DFT results

Within DFT-r2SCAN, Pr$_3$Sb$_5$O$_{12}$ (#217) (temperature: 300 K) is found to have a frequency below which heat is carried in 100 nm grains (50%) of 36 cm-1 and a frequency below which heat is carried in 100 nm grains (90%) of 200 cm-1. InSe (#12) (temperature: 600 K) was studied in r2SCAN+rVV10, where its frequency below which heat is carried in 100 nm grains (50%) equals 39 cm-1 and its frequency below which heat is carried in 100 nm grains (90%) equals 87 cm-1. Within DFT-r2SCAN, Al2O3 (C2/m) (at 600 K) is found to have a frequency below which heat is carried in 100 nm grains (50%) of 142 cm-1 and a frequency below which heat is carried in 100 nm grains (90%) of 329 cm-1. Cs4USe5 (I4) (evaluated at temperature T = 300 K) was studied in r2SCAN+rVV10, where its frequency below which heat is carried in 100 nm grains (50%) equals 25 cm-1 and its frequency below which heat is carried in 100 nm grains (90%) equals 61 cm-1. Within DFT-r2SCAN, CuGe$_2$P$_3$ (#9) (temperature: 300 K) is found to have a frequency below which heat is carried in 100 nm grains (50%) of 86 cm-1 and a frequency below which heat is carried in 100 nm grains (90%) of 140 cm-1. NiAlCrO$_4$ (#91) (temperature: 300 K) was studied in r2SCAN+U, where its frequency below which heat is carried in 100 nm grains (50%) equals 123 cm-1 and its frequency below which heat is carried in 100 nm grains (90%) equals 278 cm-1. RbVBr$_3$ (#185) (temperature: 300 K) was studied in r2SCAN+U+rVV10, where its frequency below which heat is carried in 100 nm grains (50%) equals 78 cm-1 and its frequency below which heat is carried in 100 nm grains (90%) equals 228 cm-1. Ba$_3$Hf$_2$VO$_9$ (#12) (temperature: 300 K) was studied in r2SCAN+U, where its frequency below which heat is carried in 100 nm grains (50%) equals 100 cm-1 and its frequency below which heat is carried in 100 nm grains (90%) equals 285 cm-1.